We ran r²SCAN+D3(BJ) on monoclinic TiZr3Se12 (Cm) and found that its alloy formation enthalpy from the P21/m parent compounds ZrSe3 and TiSe3 is 7.642 meV per atom.